Computed values

clean amorphous InGaZnO4 surface, etch step (*F)2(*O)2(*OH)Zn → the surface without it + ZnF2(g) (ZnF2 leaving; once the site has reacted with 2 HF), 1.16 nm² cell / r2SCAN+rVV10 (remark: one patch of a glass that a learned potential made; other bonds change too; the saddle covers only part of the step) / zero-point-energy contribution to the activation barrier: -0.03 eV
adsorbed SiH3 on TMS-capped α-cristobalite SiO2(101), 2.4 O-TMS/nm² and 2.4 OH/nm², coverage 0.61 per nm², intact / RPBE-D3//r2SCAN+rVV10 (remark: not checked against measurements; distant slab atoms move, so it may depend on the cell's size; one of several forms of this termination; at best metastable, as a reacted form is lower in r2SCAN+rVV10) / adsorption energy, defined as E(adsorbate/surface) − E(surface) − E(free adsorbate): -0.16 eV
amorphous Si3N4 with 4.3×10¹⁴ cm⁻² NH2 and 4.3×10¹⁴ cm⁻² NH, reaction [CHO2]* + Hf(NMe2)4 → NMe2* + [CHO2]Hf(NMe2)3 (Hf(NMe2)4 = tetrakis(dimethylamido)hafnium) at a full inhibitor layer of HCOOH (bound by HCOOH + NH2* → CHO2* + NH3; 4.3 per nm²), 1.16 nm² cell / ωB97M-V//r2SCAN+rVV10 (remark: not checked against measurements; its edge-sharing tetrahedra may be unusually reactive; one patch of a glass that a learned potential made; other bonds change too; the slab has a lower form) / reaction energy with the products still adsorbed, referenced to the separated reactants: -2.24 eV / reaction energy from the separated reactants to the separated products: -0.60 eV
hydroxylated monoclinic HfO2(-111) with 2.3×10¹⁴ cm⁻² terminal and 2.3×10¹⁴ cm⁻² bridging OH groups, reaction OH* + MeSO3H → O3SMe* + H2O (surface group's replacement), 1.31 nm² cell / rev-vdW-DF2//r2SCAN+rVV10 (remark: not checked against measurements; a more strongly bound state lies off this path) / adsorption energy of the reactant before it reacts (negative values mean binding): -0.79 eV
Ru(0001), with a full layer of H in fcc hollows, reaction SiMe3(NMe2) → C5H14NSi* + H* (by C-H scission; SiMe3(NMe2) = (dimethylamino)trimethylsilane), 1.01 nm² cell / r2SCAN+rVV10 (remark: a structure isn't fully relaxed; the saddle may be that of another motion) / Bader partial charge on the reacting C atom in the transition-state structure: 0.65 e / Bader partial charge on the reacting H atom in the transition-state structure: -0.13 e
H-passivated Si(100)-2×1 surface made up of H–Si–Si–H dimers, band of the antisymmetric C-H stretch of CH3 bonded to C (2 modes per cell) at the reacting site after the step Si-H* + Si(nPr)(OMe)3 → Si-Si(nPr)(OMe)2* + MeOH, 1.2 nm² cell / DFT-PBEsol (remark: the product may have lower forms) / intensity-weighted centroid of the harmonic frequencies: 3019 cm-1
Mo(110)-(2×1)-O (0.5 ML, threefold hollow sites), reaction aniline → C6H6N* + H* (by C-H scission, on the surface's metal atoms), 1.12 nm² cell, gas at 10 Pa / transition-state theory on optB88-vdW//r2SCAN+rVV10 (remark: r2SCAN+rVV10 missed its lab check on sticking probabilities; with estimated vibrations) / lg(k/s⁻¹) for the reaction starting from the adsorbed state, 250 °C: 1.6
*MoI3 → *MoI2 + *I on t-MoSi2(112) (tetragonal phase, Si-terminated) / rev-vdW-DF2 (remark: this method puts whole depositions too far uphill) / energy change of the surface reaction, each species adsorbed on its own: -0.24 eV
pristine Cu(111), reaction CH3S* + H2 → MeSH + H* at a full inhibitor layer of methanethiol (bound by MeSH → CH3S* + ½ H2; 6.1 per nm²), 1.48 nm² cell / r2SCAN+rVV10 / d_TS(H–S) of the bond formed in the reaction: 1.66 Å / transition-state distance of the cleaved H-H bond: 1.07 Å / smallest of the 3 scissile sulfur–copper bond distances at the transition state: 2.31 Å / longest of the 3 scissile S–Cu bond lengths in the TS geometry: 3.06 Å / lower bound on ν_imag of the transition state: 950 cm-1 / zero-point vibrational energy (ZPVE) correction to the transition-state energy vs separated reactants: 0.02 eV
β-Ga2O3 [C2/m], C on O's site next to interstitial H, charge +3, on the O site with 3 Ga at 1.84 to 1.94 Å / DFT-r2SCAN / average Bader charge of 2 O atoms 1.9 Å from the defect center: -1.19 e / atoms-in-molecules (AIM) charge of one gallium atom 2.1 Å from the defect's center: 1.72 e / average Bader charge of 2 Ga atoms 2.6 Å from the defect center: 1.95 e / average Bader charge of 2 O atoms 2.6 Å from the defect center: -1.30 e / average Bader charge of 2 Ga atoms 2.8 Å from the defect center: 1.91 e / atoms-in-molecules (AIM) charge of one oxygen atom 2.9 Å from the defect's center: -1.29 e